Q: What does r2SCAN give for an O vacancy near the interface of SiO2 on Si(001) (0.0 Å into the Si from interface 1, total charge 0, reaction: Si-Si + H2O → Si-OH + H-Si) (remark: one path at one site in one model; may include a change elsewhere in the stack; an end point may not be fully relaxed; not checked against measurements)?
A: The Ea (forward) is 2.14 eV, the barrier height for the reverse reaction is 2.31 eV and the reaction energy is -0.17 eV.

Q: What does r2SCAN give for a near-interfacial regular Si-O bond in model 2 of the amorphous SiO₂/InGaZnO₄ stack, both layers being amorphous (0.8 Å into the amorphous SiO2 from interface 2, total charge 0, reaction: Si-O + H2 → Si-H + H-O) (remark: one path at one site in one model; more than one step, with one saddle converged; not checked against measurements)?
A: The Ea (forward) is 1.70 eV and the barrier height for the reverse reaction is 0.24 eV.